Ru-Ir compound RuIr in #123, (1 1 0) slab, 11.4 Å film; r2SCAN; DOS near EF (about ±0.2 eV) 1.144 states/eV per atom
TaNi3 in Pmmn, (100) surface, 6.4 Å film; PBEsol; DOS near EF (about ±0.2 eV) 0.471 states/eV per atom
HfZr2MoC4 (hafnium zirconium molybdenum carbide) in #8, (0 1 0) slab, 6.5 Å film; PBE; DOS near EF (about ±0.2 eV) 0.399 states/eV per atom
VRuN (vanadium ruthenium nitride) in #119, (1 0 0) slab, 6.1 Å film; r2SCAN; DOS near EF (about ±0.2 eV) 0.802 states/eV per atom
Cu2Sb (copper antimonide) in #129, (1 0 0) slab, 6.1 Å film; revPBE; DOS near EF (about ±0.2 eV) 0.626 states/eV per atom
Ta3CN2 (0 1 0) surface in #38, 4.6 Å film; PBE; DOS near EF (about ±0.2 eV) 1.063 states/eV per atom
IrPd2NiGe2 (iridium palladium nickel germanide) in #11, (0 1 0) slab, 3.8 Å film; PBE; DOS near EF (about ±0.2 eV) 0.747 states/eV per atom
Sr2CuO3 (strontium copper oxide) in #71, (0 0 1) slab, 18.8 Å film; PBEsol (remark: doubtful); DOS near EF (about ±0.2 eV) 0.113 states/eV per atom
B2 AlRu (1 1 0) surface, 10.6 Å film; PBEsol; DOS near EF (about ±0.2 eV) 0.961 states/eV per atom
Cu-Al compound CuAl3 in #166, (0 1 0) slab, 7.0 Å film; PBE (remark: doubtful); DOS near EF (about ±0.2 eV) 0.350 states/eV per atom
Cu-In compound CuIn4 in #68, (1 1 0) slab, 5.4 Å film; LDA; DOS near EF (about ±0.2 eV) 0.533 states/eV per atom
MoCo in P4/mmm, (101) surface, 8.5 Å film; r2SCAN; DOS near EF (about ±0.2 eV) 1.133 states/eV per atom